an isolated neutral Nb–In atom pair (ΔE = E_pair − ΣE_atom, lowest electronic state identified) was studied in scalar-relativistic ωB97M-V (remark: not checked against measurements), where its pair potential V(r) at r = 0.8 Å equals 583.1 eV, its pair potential V(r) at r = 0.9 Å equals 355.8 eV, its pair potential V(r) at r = 1 Å equals 226.3 eV, its pair potential V(r) at r = 1.1 Å equals 148.6 eV, its pair potential V(r) at r = 1.2 Å equals 99.63 eV and its pair potential V(r) at r = 1.3 Å equals 67.33 eV.
an isolated neutral He–Hf atom pair (ΔE = E_pair − ΣE_atom, lowest electronic state identified) was studied in scalar-relativistic CCSD(T) (remark: not checked against measurements; lacks spin-orbit coupling, which matters here), where its pair potential V(r) at r = 1.2 Å equals 9.111 eV, its pair potential V(r) at r = 1.3 Å equals 5.851 eV, its pair potential V(r) at r = 1.4 Å equals 3.762 eV, its pair potential V(r) at r = 1.5 Å equals 2.446 eV, its pair potential V(r) at r = 1.6 Å equals 1.630 eV and its pair potential V(r) at r = 1.8 Å equals 0.832 eV.
Within scalar-relativistic LDA, an isolated neutral Ti–Kr atom pair (ΔE = E_pair − ΣE_atom, lowest electronic state identified) (remark: not checked against measurements) is found to have a pair potential V(r) at r = 0.6 Å of 775.2 eV, a pair potential V(r) at r = 0.7 Å of 480.0 eV, a pair potential V(r) at r = 0.8 Å of 304.9 eV, a pair potential V(r) at r = 0.9 Å of 195.1 eV, a pair potential V(r) at r = 1 Å of 126.4 eV and a pair potential V(r) at r = 1.1 Å of 84.02 eV.
Within scalar-relativistic ωB97M-V, an isolated neutral Be–Mn atom pair (ΔE = E_pair − ΣE_atom, lowest electronic state identified) (remark: not checked against measurements) is found to have a pair potential V(r) at r = 1.4 Å of 4.440 eV, a pair potential V(r) at r = 1.5 Å of 3.397 eV, a pair potential V(r) at r = 1.6 Å of 2.706 eV, a pair potential V(r) at r = 1.8 Å of 1.755 eV, a pair potential V(r) at r = 2 Å of 1.113 eV and a pair potential V(r) at r = 2.2 Å of 0.626 eV.
Within scalar-relativistic ωB97M-V, an isolated neutral F–S atom pair (ΔE = E_pair − ΣE_atom, lowest electronic state identified) (remark: not checked against measurements) is found to have a pair potential V(r) at r = 0.8 Å of 71.63 eV, a pair potential V(r) at r = 0.9 Å of 37.65 eV, a pair potential V(r) at r = 1 Å of 18.65 eV, a pair potential V(r) at r = 1.1 Å of 7.983 eV, a pair potential V(r) at r = 1.2 Å of 2.027 eV and a pair potential V(r) at r = 1.3 Å of -1.221 eV.
an isolated neutral Sb–Xe atom pair (ΔE = E_pair − ΣE_atom, lowest electronic state identified) was studied in scalar-relativistic Hartree-Fock (remark: not checked against measurements), where its pair potential V(r) at r = 0.35 Å equals 9916.3 eV, its pair potential V(r) at r = 0.4 Å equals 6968.5 eV, its pair potential V(r) at r = 0.45 Å equals 5031.2 eV, its pair potential V(r) at r = 0.5 Å equals 3725.4 eV, its pair potential V(r) at r = 0.6 Å equals 2102.6 eV and its pair potential V(r) at r = 0.7 Å equals 1259.0 eV.
an isolated neutral I–Lu atom pair (ΔE = E_pair − ΣE_atom, lowest electronic state identified) was studied in scalar-relativistic PBE0 (remark: not checked against measurements), where its pair potential V(r) at r = 0.9 Å equals 451.6 eV, its pair potential V(r) at r = 1 Å equals 291.5 eV, its pair potential V(r) at r = 1.1 Å equals 192.6 eV, its pair potential V(r) at r = 1.2 Å equals 128.4 eV, its pair potential V(r) at r = 1.3 Å equals 86.58 eV and its pair potential V(r) at r = 1.4 Å equals 59.33 eV.
an isolated neutral Ti–Lu atom pair (ΔE = E_pair − ΣE_atom, lowest electronic state identified) was studied in scalar-relativistic ωB97M-V (remark: not checked against measurements), where its pair potential V(r) at r = 1.3 Å equals 33.17 eV, its pair potential V(r) at r = 1.4 Å equals 21.15 eV, its pair potential V(r) at r = 1.5 Å equals 13.31 eV, its pair potential V(r) at r = 1.6 Å equals 8.229 eV, its pair potential V(r) at r = 1.8 Å equals 3.165 eV and its pair potential V(r) at r = 2 Å equals 1.214 eV.
an isolated neutral Se–Cs atom pair (ΔE = E_pair − ΣE_atom, lowest electronic state identified) was studied in scalar-relativistic MP2 (remark: not checked against measurements), where its pair potential V(r) at r = 1.3 Å equals 73.59 eV, its pair potential V(r) at r = 1.4 Å equals 50.32 eV, its pair potential V(r) at r = 1.5 Å equals 34.28 eV, its pair potential V(r) at r = 1.6 Å equals 23.30 eV, its pair potential V(r) at r = 1.8 Å equals 10.50 eV and its pair potential V(r) at r = 2 Å equals 4.003 eV.
an isolated neutral Zr–Te atom pair (ΔE = E_pair − ΣE_atom, lowest electronic state identified) was studied in scalar-relativistic LDA (remark: not checked against measurements), where its pair potential V(r) at r = 1.4 Å equals 50.53 eV, its pair potential V(r) at r = 1.5 Å equals 33.51 eV, its pair potential V(r) at r = 1.6 Å equals 21.59 eV, its pair potential V(r) at r = 1.8 Å equals 6.235 eV, its pair potential V(r) at r = 2 Å equals -1.126 eV and its pair potential V(r) at r = 2.2 Å equals -4.269 eV.
Within scalar-relativistic Hartree-Fock, an isolated neutral Mg–Au atom pair (ΔE = E_pair − ΣE_atom, lowest electronic state identified) (remark: not checked against measurements) is found to have a pair potential V(r) at r = 0.6 Å of 784.0 eV, a pair potential V(r) at r = 0.7 Å of 463.9 eV, a pair potential V(r) at r = 0.8 Å of 287.2 eV, a pair potential V(r) at r = 0.9 Å of 182.8 eV, a pair potential V(r) at r = 1 Å of 118.5 eV and a pair potential V(r) at r = 1.1 Å of 76.68 eV.
an isolated pair of neutral Al and Te atoms (lowest electronic state found, relative to the separate atoms) was studied in scalar-relativistic CCSD(T) (remark: not checked against measurements), where its pair potential V(r) at r = 0.2 Å equals 11795.7 eV, its pair potential V(r) at r = 0.25 Å equals 7281.4 eV, its pair potential V(r) at r = 0.3 Å equals 4855.1 eV, its pair potential V(r) at r = 0.35 Å equals 3378.6 eV, its pair potential V(r) at r = 0.4 Å equals 2385.8 eV and its pair potential V(r) at r = 0.45 Å equals 1725.9 eV.
Within scalar-relativistic PBE0, an isolated pair of neutral Na and Fe atoms (lowest electronic state found, relative to the separate atoms) (remark: not checked against measurements) is found to have a pair potential V(r) at r = 1.6 Å of 4.103 eV, a pair potential V(r) at r = 1.8 Å of 1.768 eV, a pair potential V(r) at r = 2 Å of 0.586 eV, a pair potential V(r) at r = 2.2 Å of -0.025 eV and a pair potential V(r) at r = 2.4 Å of -0.353 eV.
an isolated neutral F–Os atom pair (ΔE = E_pair − ΣE_atom, lowest electronic state identified) was studied in scalar-relativistic Hartree-Fock (remark: not checked against measurements), where its pair potential V(r) at r = 0.2 Å equals 10630.6 eV, its pair potential V(r) at r = 0.25 Å equals 6546.8 eV, its pair potential V(r) at r = 0.3 Å equals 4219.8 eV, its pair potential V(r) at r = 0.35 Å equals 2804.4 eV, its pair potential V(r) at r = 0.4 Å equals 1937.2 eV and its pair potential V(r) at r = 0.45 Å equals 1380.7 eV.
an isolated neutral K–Tl atom pair (ΔE = E_pair − ΣE_atom, lowest electronic state identified) was studied in scalar-relativistic LDA (remark: not checked against measurements; lacks spin-orbit coupling, which matters here), where its pair potential V(r) at r = 2.8 Å equals -0.391 eV and its pair potential V(r) at r = 3 Å equals -0.618 eV.
Within scalar-relativistic PBE0, an isolated neutral Ne–Sn atom pair (ΔE = E_pair − ΣE_atom, lowest electronic state identified) (remark: not checked against measurements) is found to have a pair potential V(r) at r = 0.5 Å of 986.6 eV, a pair potential V(r) at r = 0.6 Å of 557.8 eV, a pair potential V(r) at r = 0.7 Å of 336.4 eV, a pair potential V(r) at r = 0.8 Å of 214.6 eV, a pair potential V(r) at r = 0.9 Å of 140.2 eV and a pair potential V(r) at r = 1 Å of 88.55 eV.